- Mo diffusion along the coincidence interface of Ru(0001) with O-terminated α-quartz SiO2(0001), commensurate 13:4 interface supercell, rotated 13.9°, SiO$_{2}$ strained -0.9%/-0.9%: DFT-PBEsol (remark: the same calculation in r2SCAN missed its lab check; an idealized interface; metastable, as the host can rebuild around the defect) energy difference between the Mo interstitial or interstitialcy and the most stable state of Mo there 0.86 eV
- a-In-Zn-O (cation ratio In:Zn = 1:3), Zn atom (bonded to 4 O; 3.61 Å from the defect) at interstitial H (charge -1; as H on metal; nearest metals Zn at 1.6 Å, Zn at 1.9 Å, In at 2.2 Å, Zn at 3.0 Å and Zn at 3.1 Å): HSE06 on r2SCAN geometries (remark: such values missed their lab check; a learned potential made the glass; usually not the lowest form at this charge) ⁶⁷Zn quadrupolar coupling constant C_Q 11.1 MHz
- I2* → 2 I* on W(110): rev-vdW-DF2 (remark: this method missed its lab check; no saddle, as the path falls straight to the products; a reactant or product has no intact minimum) maximum energy along the proposed reaction path, relative to the gas-phase reactant -2.32 eV
- α-cristobalite SiO$_{2}$(101) at a hydroxyl coverage of 4.9 nm⁻² (one OH per silanol Si), reaction OH* + AcOH → OAc* + H2O (surface group's replacement), A$_{cell}$ = 1.63 nm²: HSE06-D3(BJ)//r2SCAN+rVV10 (remark: not checked against measurements) adsorption energy prior to reaction (negative values indicate binding) -0.95 eV, E(separated products) − E(separated reactants) -0.05 eV, reaction energy from isolated reactants to adsorbed products (before desorption) -0.47 eV, gaseous product desorption energy 0.43 eV
- YAl$_{3}$N$_{4}$ (Cm, no. 8), gold on the aluminum site, ordered compound, not a random alloy, Wyckoff site 2a, 4 × N at d$_{avg}$ = 1.96 Å: DD-RSH-CAM (remark: spin-orbit coupling matters here, and is left out; less sure for a partly filled d or f shell; a charge may not be stable) transition level (−4/−2) above E$_{v}$ 4.20 eV, transition level (−4/−2) below E$_{c}$ 0.06 eV
- sapphire (aluminium oxide), germanium on the aluminum site, net spin moment: 0 μB for charge +1, 1 μB for charge 0: DFT-HSE06 (remark: one charge is never the lowest (negative U); such barriers missed their lab check, and real ones can be far lower) activation barrier for capture of an electron at charge +1, Marcus model 0.00 eV, hole capture barrier from Marcus theory (initial charge state 0) 1.91 eV
- pristine aluminum (111) substrate, Co atom (in C12H10Co2O6; bonded to 5 C and Co, and to Al of the surface; one of 2 alike) of reacted dicobalt hexacarbonyl tert-butylacetylene (rearranged), at a coverage of 0.91/nm²: RPBE ΔSCF on r2SCAN+rVV10 geometries (remark: not checked against measurements; other products may be lower; less sure for a transition metal in a compound) core-level Co 2p3/2 binding-energy shift (relative to Co bonded to 5 C and Co in gaseous CCTBA, after adding the adsorbate-free surface's work function) -2.66 eV
- amorphous In-Ga-Zn oxide (In:Ga:Zn = 5:1:3), H atom (of a hydroxyl; nearest O at 0.977 and 2.06 Å; its O has Zn at 2.10 Å (which has 5 O), In at 2.16 Å (6 O), In at 2.23 Å (5 O)) at interstitial H (charge +1; as a hydroxyl; nearest metals Zn at 2.4 Å, Zn at 2.5 Å, Zn at 2.5 Å, In at 2.6 Å and In at 2.7 Å): LAK on r2SCAN geometries (remark: such values missed their lab check, which had only other elements; a learned potential made the glass; the structure isn't a minimum in HSE06; includes a lasting rearrangement of the glass) nuclear quadrupole coupling constant C_Q of ²H 0.261 MHz, quadrupolar asymmetry parameter η$_{Q}$ 0.02
- amorphous In-Ga-Zn-O (In:Ga:Zn = 2:1:3), Zn atom (bonded to 4 O; 2.92 Å from the defect) at an O vacancy with two H 3.6 and 3.9 Å away (charge +2; as one H on metal and a hydroxyl; the missing O was bonded to 1 In and 3 Zn; the metals nearest to the vacant site are Zn at 1.7 Å, Zn at 2.2 Å, Zn at 2.2 Å, In at 2.5 Å and Zn at 3.0 Å): DFT-r2SCAN (remark: not checked against measurements; a learned potential made the glass; without the cell's charged background, about 0.2 eV higher per unit of positive charge; with the core hole its sign may differ) initial-state Zn 1s core-level shift (CLS) from the mean Zn binding energy in the defect-free film 0.56 eV, initial-state Zn 1s core-level binding energy shift relative to the same atom in the defect-free structure 0.04 eV
- gas-phase proton-transfer reaction WO$_{2}$ClI + HI → WO$_{2}$I$_{2}$ + HCl: ωB97X-D3(BJ) Δ$_{r}$S(298 K, 1 bar) -8.7 J/(mol K), change in zero-point energy on reaction 1.9 kJ mol⁻¹
- c-boron nitride, oxygen on the nitrogen site adjacent to carbon on the boron site, charge +1, spin 1/2, about C3v symmetry, nucleus: N with 1 C at 1.44 Å and 3 B at 1.58 to 1.60 Å, 1.44 Å from the atom with the most spin, mean of 3 alike: DFT-HSE06 isotropic ¹⁴N hfcc -5.30 MHz, nitrogen-14 anisotropic hyperfine parameter (A∥ − a)/2 1.98 MHz, quadrupolar coupling constant C$_{Q}$ for nitrogen-14 2.47 MHz, electric field gradient asymmetry parameter 0.16, spin density integrated over the atom's Voronoi cell 0.018 electrons, s-projected spin magnetization within the atom's PAW sphere -0.002 electrons
- polar Pca2₁ Hf$_{0.75}$Zr$_{0.25}$O$_{2}$ containing Ga on 12.5% of cation sites together with compensating O-site vacancies on 3.12% of O sites, stress-free cell, one SQS of composition Hf$_{21}$Zr$_{7}$Ga$_{4}$O$_{62}$, uniform +P to -P reversal, polar ↔ spacer layers: r2SCAN+rVV10 (remark: this method missed its lab check; real films switch at far lower fields) intrinsic coercive field for forward switching, from the steepest slope of the energy path 12.9 MV/cm, E$_{c}$,int from the path's maximum slope, backward direction 6.4 MV/cm
- the transition state of the gas-phase reaction CoCp2 + Si(OH)3(Si(OH)3) → Co(Si(OH)3)Cp + Si(OH)3(cyclo[CHCHCHCHCH]), quartet path; second reactant: a molecular model of an oxygen vacancy, which is an Si-Si bond; surface modeled: silica: ωB97X-D3(BJ) (remark: another of the model's groups binds in the highest saddle, which may lie too low) length of the breaking Co–C bond 2.24 Å, Mayer bond order of the breaking Co–C bond 0.99, d(Si–Si) of the breaking bond 2.92 Å, breaking Si···Si Mayer bond order 0.30, forming Co–Si bond length 2.43 Å, MBO(Co···Si) for the bond being formed 0.68
- Ge_Si point defect close to the interface of amorphous SiO$_{2}$ on amorphous InGaZnO$_{4}$, 0.9 Å into the amorphous SiO2 from interface 2, at a site bonded to 4 O, Fermi level at the VBM of amorphous InGaZnO4, against Ge and Si: DFT-HSE06 (remark: one site in one model; not checked against measurements) E$_{form}$(q = 0) 3.44 eV
- zinc-blende InP (F-43m), Be on In's site next to O on P's site, charge 0, C3v symmetry, local vibrational mode: the 7th highest of 8, 2-fold degenerate, in a phonon gap: DFT-r2SCAN (remark: its lab check passed, but had no case like this) harmonic vibrational frequency 229 1/cm
- nickel monoaluminide (Pm-3m, no. 221), (110)[001] shear at a constant hydrostatic pressure of 4 GPa, other stress components relaxed, stress and strain relative to the hydrostatic state: DFT-r2SCAN (remark: past the first instability in r2SCAN) effective elastic constant of the slowest sound wave at shear strain γ = 21% -5.5 GPa
- third transition state in the aqueous cleavage of the Si-N bond of SiF$_{3}$-NHCH$_{3}$ (a cluster model of SiCN) by acid hydrolysis with H$_{3}$O⁺, 3 further explicit waters, etchant at 1 mol/L, associative path; at this point: Si-N breaks and H transfer: ωB97M-V/SMD//B3LYP-D4 Si-N Wiberg bond order (bond to the leaving group) 0.08, q$_{IAO}$(central Si) 2.11 e, IAO partial charge of the leaving nitrogen atom -0.69 e
- 3C-SiC (F-43m) with Be on 3.12% of the Si sites (1.5×10²¹ cm⁻³), periodic array of neutral dopants, at the undoped r2SCAN lattice, site symmetry 3m, no spin-orbit coupling: TASK on r2SCAN geometries (remark: not checked against measurements; another form is close in energy, and other methods may prefer it; its carriers are neither clearly free nor bound) doping-induced shift of the lowest level of the split conduction band edge (minority spin) 0.096 eV, spectral wt. (lowest CB-edge sublevel, minority spin) 33 %, doping-induced shift of the second-lowest level of the split conduction band edge (minority spin) 0.189 eV, CBM spectral weight in the second lowest of its split levels (minority spin) 66 %
- adsorbed TiI4 on a bare monoclinic ZrO2 (-111) surface, 0.75 intact molecules per nm²: HSE06-D3//r2SCAN+rVV10 (remark: not checked against measurements; at best metastable, as a reacted form is lower in r2SCAN+rVV10) adsorption energy, defined as E(adsorbate/surface) − E(surface) − E(free adsorbate) -4.02 eV
- the reaction N2H4* → NH2NH* + H* on Mo(110) precovered with 1.7 C6H6 per nm², 1.75 nm² cell: harmonic transition-state theory on r2SCAN+rVV10//rev-vdW-DF2 (remark: the same calculation in rev-vdW-DF2 missed its lab check on clean surfaces' barriers; any barrier to entering the layer is left out) log10 of the reactive sticking coefficient at 300 °C, neglecting site blocking by the layer 0.0
- hafnium orthosilicate (I4$_{1}$/amd, no. 141), nickel on the hafnium site, minimum-energy configuration at every charge state: DFT-r2SCAN (remark: not checked against measurements) relaxation volume in charge state -2 with the Fermi level at the valence band maximum 2.3 Å³, relaxation volume ΔV$_{rel}$ of the -2 charge state, Fermi energy at the conduction band edge -5.6 Å³
- amorphous In-Ga-Zn-O (In:Ga:Zn = 5:1:6), Zn atom (bonded to 4 O; 3.88 Å from the defect) at interstitial H (charge -1; as H on metal; nearest metals Zn at 1.6 Å, Zn at 1.9 Å, In at 2.0 Å, Zn at 2.2 Å and In at 3.4 Å): LAK on r2SCAN geometries (remark: such values missed their lab check; a learned potential made the glass; usually not the lowest form at this charge) ⁶⁷Zn quadrupolar coupling constant C_Q -10.0 MHz
- copper dialuminide (I4/mcm, no. 140), free-standing 1.12 nm thick (101) film, 18-atomic-layer slab, both surfaces Al-terminated, unrelaxed spacing of 0.34 Å to the subsurface Cu layer, ordered F adlayer (4.3 atoms/nm²) on the top surface, T = 300 K, transport along [1-1-1]: RPBE on rescaled r2SCAN geometries (remark: not checked against measurements) ballistic conductance per unit width at E − E$_{F}$ = -0.2 eV 7.99 G₀/nm, ballistic conductance per unit width at E − E$_{F}$ = -0.1 eV 7.31 G₀/nm, ballistic conductance per unit width at E − E$_{F}$ = +0.1 eV 6.62 G₀/nm, ballistic conductance per unit width at E − E$_{F}$ = +0.2 eV 6.82 G₀/nm
- single Mn adatom at a close-packed step on the V(110) surface: DFT-PBEsol (remark: functionals disagree on its spin) step-foot site energy referenced to the terrace -0.797 eV
- heavily doped ZnTe (F-43m) with 3.12% substitution of Te by Br ([Br] = 5.6×10²⁰ cm⁻³), periodically repeated neutral impurity, at the pure host's r2SCAN+rVV10 lattice constants, SOC not included: HSE06 on r2SCAN geometries (remark: not checked against measurements; the sampled k-points may miss some valleys) E$_{F}$ − E$_{C}$ (undoped host with the same number of electrons in jellium) 0.612 eV
- cadmium(II) telluride, germanium on the cadmium site, net spin moment: 1 μB for charge +1, 0 μB for charge 0: DFT-HSE06 (remark: such barriers missed their lab check, and real ones can be far lower) activation barrier for capture of an electron at charge +1, Marcus model 0.22 eV, classical barrier for hole capture at charge state 0 (configuration-coordinate diagram) 0.24 eV, hole capture barrier from Marcus theory (initial charge state 0) 0.17 eV
- the gas-phase dissociative ionization e⁻ + YPhCl2 → YPhCl + Cl⁺ + 2 e⁻: r2SCAN-D4//ωB97X-D3(BJ) (remark: not checked against measurements) thermochemical threshold E$_{th}$(0 K) 18.38 eV
- cassiterite (stannic oxide), iridium on the tin site, charge +2, spin 1/2, about D2h symmetry, nucleus: Sn with 6 O at 2.05 to 2.12 Å, 3.22 Å from the atom with the most spin, mean of 2 alike: r2SCAN on HSE06 geometries (remark: the isotropic part lacks core polarization) isotropic component of the tin-119 hyperfine tensor 107 MHz, A$_{dip}$(¹¹⁹Sn) (A∥ = A$_{iso}$ + 2A_dip) -1.22 MHz
- ruthenium (10-10) (clean starting surface, added oxygen coverage 13.1 nm⁻²), recoil ejection of O from the surface, topmost O, bonded to 2 Ru atoms of the slab, initial velocity along the outward normal, 0.92 nm² supercell, T = 0 K: RPBE on r2SCAN geometries (remark: the same calculation in r2SCAN missed its lab check on differences between elements' cohesive energies) frozen-geometry removal energy E$_{rem}$ of neutral O 4.55 eV
- a-Ga-Zn-O (cation ratio Ga:Zn = 2:1), O atom (neighbours Ga at 1.90 Å (which has 4 O), Ga at 1.91 Å (4 O), Ga at 1.93 Å (4 O); 2.78 Å from the defect) at an O vacancy (charge 0; the missing O was bonded to 2 Ga and 1 Zn; nearest metals Ga at 1.7 Å, Zn at 1.7 Å, Ga at 2.4 Å, Ga at 3.2 Å and Ga at 3.5 Å): DFT-r2SCAN (remark: not checked against measurements; a learned potential made the glass; with the core hole its sign may differ) initial-state O 1s core-level shift (CLS) from the mean O binding energy in the defect-free film 0.87 eV, initial-state O 1s core-level binding energy shift relative to the same atom in the defect-free structure 0.51 eV
- a-WO$_{3}$, one N2 molecule, diffusion bottleneck in a single cell, its center 2.89 Å from the closest atom of the guest-free glass, closest contact d(N–O) = 3.00 Å: rev-vdW-DF2 on r2SCAN+rVV10 geometries (remark: not checked against measurements; a learned potential made the glass; its cells are open ones, with large voids; what the saddle joins is unconfirmed; a lower path may be missing; the top is approximate, as no saddle converged) bottleneck energy of the easiest permeation path through the glass, relative to the permeant in vacuum -0.11 eV
- AlN(10-10)-supported Nb_4 cluster (bare support), energetically preferred flat adsorption geometry: r2SCAN+rVV10 (remark: the flat form isn't level) minimum Nb-Nb interatomic distance in the cluster 2.42 Å, minimum distance to surface N atoms 2.06 Å, cluster net charge from Bader analysis 1.14 e, cluster-projected net spin moment, Hirshfeld scheme 1.8 μ_B, binding energy of the cluster to the surface, relative to the free cluster in the same frozen geometry (positive if bound) 11.84 eV